| formula | symmetry | functional | magnetization M [μ_B/atom] |
|---|---|---|---|
| P₂S₁₆ | #8 | r2SCAN+D4 | 0.00 |
| Na₂ThTeO₆ | #4 | DFT (r2SCAN) | 0.00 |